Q: What does mBEEF give for a neutral In vacancy (site 1 of 3) in In6AlPAs6 [Imm2, No. 44] (28-atom supercell) (remark: doubtful: the moment doesn't fit the electron count, so bands are partly filled on this k-mesh)?
A: The net spin magnetisation per cell is 0.854 μ_B and the max. atomic spin moment ms is 0.183 μ_B.

Task: estimate the PBEsol+SOC result for Si-site Ag in B20 cobalt monosilicide (6.25% Ag-doped) (remark: doubtful: the moment doesn't fit the electron count, so bands are partly filled on this k-mesh).
Answer: net spin magnetisation per cell 1.697 μ_B, max. atomic spin moment ms 0.188 μ_B and max. abs. orbital moment on a single atom 0.009 μ_B

Task: estimate the PBEsol+SOC result for Co substituting for Al (4-fold site) in Mg2InAl3O8 [C2/m] (1 in 6).
Answer: net spin magnetisation per cell 3.998 μ_B, max. atomic spin moment ms 2.844 μ_B and max. abs. orbital moment on a single atom 0.101 μ_B

Q: What does SCAN0 give for a neutral As vacancy (site 1 of 2) in In3PAs2 [P6_3mc, No. 186] (36-atom supercell)?
A: The net spin magnetisation per cell is 1 μ_B and the max. atomic spin moment ms is 0.097 μ_B.

Task: estimate the r2SCAN result for In-site Pb in barium indate [C2/m, No. 12] (on 1 of 8 sublattice sites).
Answer: net spin magnetisation per cell 1 μ_B and max. atomic spin moment ms 0.244 μ_B

Q: What does PBEsol give for Hf-site Ag in hafnium germanate [C2/c, No. 15] (on 1 of 4 sublattice sites) (remark: doubtful: it relaxed to a cell whose proportions differ from the given one's by over 8%)?
A: The net spin magnetisation per cell is 1 μ_B and the max. atomic spin moment ms is 0.296 μ_B.

Q: What does r²SCAN+D3(BJ) give for Ag-site vanadium in Ag2CdGeS4 [Pmn2_1, No. 31] (on 1 of 8 sublattice sites)?
A: The net spin magnetisation per cell is 3.926 μ_B and the max. atomic spin moment ms is 2.607 μ_B.

Q: What does AM05 give for Rh-site Cr in RhSn2 [I4/mcm, No. 140] (on 1 of 8 sublattice sites) (remark: doubtful)?
A: The net spin magnetisation per cell is 2.481 μ_B.

Q: What does r2SCAN give for a neutral N vacancy (next to 1 Al and 3 Ga) in AlGaN2 [P3m1, No. 156] (32-atom supercell) (remark: doubtful)?
A: The net spin magnetisation per cell is 0.122 μ_B and the max. atomic spin moment ms is 0.018 μ_B.

Task: estimate the PBEsol result for Nb-site W in Cs2AgNbSe4 [Fddd, No. 70] (on 1 of 4 sublattice sites).
Answer: net spin magnetisation per cell 1 μ_B and max. atomic spin moment ms 0.507 μ_B

Task: estimate the LDA result for Rb-site Ba in CsCl-type rubidium hydride (on 1 of 16 sublattice sites) (remark: doubtful).
Answer: net spin magnetisation per cell 0.047 μ_B and max. atomic spin moment ms 0.009 μ_B

Task: estimate the r2SCAN result for Si-site Nb in akimotoite (magnesium metasilicate) [R-3, No. 148] (on 1 of 8 sublattice sites).
Answer: net spin magnetisation per cell 1 μ_B

Q: What does optB88-vdW give for La substituting for V in VPd3 [Pm-3m] (1 in 8) (remark: doubtful)?
A: The net spin magnetisation per cell is 9.071 μ_B.

Q: What does rVV10 give for Cu-site Sb in copper metasilicate [Pmma, No. 51] (on 1 of 8 sublattice sites) (remark: not the ground state)?
A: The net spin magnetisation per cell is 6 μ_B and the max. atomic spin moment ms is 0.650 μ_B.

Q: What does PBEsol give for O-site P (3-fold site) in ZnMn2SnO6 [R3, No. 146] (on 1 of 24 sublattice sites)?
A: The net spin magnetisation per cell is 31 μ_B and the max. atomic spin moment ms is 3.794 μ_B.

Q: What does PBEsol+D3 give for a neutral Ga vacancy (site 1 of 6) in Ga6P3As2Sb [Pm] (24-atom cell) (remark: doubtful: the moment doesn't fit the electron count, so bands are partly filled on this k-mesh)?
A: The net spin magnetisation per cell is 0.767 μ_B and the max. atomic spin moment ms is 0.092 μ_B.